DFT results

bixbyite diindium trioxide, nearest-neighbor Ga_In–Mo_In pair, charge +2, spin 1/2, on the In site with 6 O at a mean 2.19 Å and the In site with 6 O at a mean 2.19 Å, about C1 symmetry, nucleus: In with 6 O at 2.11 to 2.30 Å, 3.37 Å from the atom with the most spin | DD-PBE0 on HSE06 geometries | quadrupole coupling eQVzz/h of ¹¹⁵In: 173 MHz | net spin on the atom (in its Voronoi cell): 0.010 electrons